Simulation summary

Task: estimate the LDA result for Li_Ag (site 1 of 2) in Ag4Al5 (P-1, #2) (1 out of 16) (remark: doubtful: it includes the strain energy of another functional's geometry).
Answer: substitution energy E_sub -0.4 eV

Task: estimate the r²SCAN result for Sb_Si (site 5 of 5) in ordered RuGe0.125Si0.875 (P4/mmm, #123) (14.3% Sb doping).
Answer: N(E) within ~0.4 eV of EF 0.253 states/eV per atom

Q: What does PBEsol give for the (1 0 0) face of AgBiIn (Immm, #71) (6.2 Å slab)?
A: The work function is 4.0 eV.

Q: What does HSE06 give for neutral B_i in rhombohedral BN (in the boron-rich limit, using a cell of 50 atoms) (remark: doubtful: it includes the strain energy of another functional's geometry)?
A: The energy of formation is 7.1 eV.

Task: estimate the HSE06 result for the (1 0 0) face of AgI2Rb (I-4m2, #119) (4.5 Å slab).
Answer: E_surf 0.1 J/m2

Q: What does r²SCAN give for the (1 1 0) face of CuHfMoTi (P4mm, #99) (6.9 Å slab)?
A: The nearest-neighbor distance averaged over all atoms is 2.645 Å, the film thickness (nucleus to nucleus) is 4.692 Å and the shortest interatomic distance d_min is 2.571 Å.

Q: What does HSE06 give for the (010) surface of SrPd2Al (Pmmn) (13.7 Å film) (remark: doubtful: it includes the strain energy of another functional's geometry)?
A: The E_surf is 1.0 J/m2.

Task: estimate the PBEsol result for the (11-20) face of BaCu2Mg (R-3m, #166) (4.5 Å slab).
Answer: E_surf 0.7 J/m2

Q: What does PBEsol give for P_S (site 7 of 9) in Hf3S9SeZr2 (P3m1, #156) (1 out of 27) (remark: doubtful: it includes the strain energy of another functional's geometry)?
A: The substitution energy E_sub is 2.7 eV.

Task: estimate the MACE-MPA-0 (machine-learned potential) result for AgSnBi (R-3m).
Answer: E_f 0.0 eV/atom

Q: What does r²SCAN+D3(BJ) give for the (10-11) surface of ScInO (R-3m) (11.8 Å film)?
A: The E_surf is 1.0 J/m2.

Q: What does HSE03 give for the (1 0 0) face of Pb4SnTe5 (Immm, #71) (4.5 Å slab)?
A: The electron affinity (EA) is 3.5 eV.